According to optB86b-vdW, CrPt5 [Pm, no. 6] has a magnetic moment of 0.00 μ_B/atom.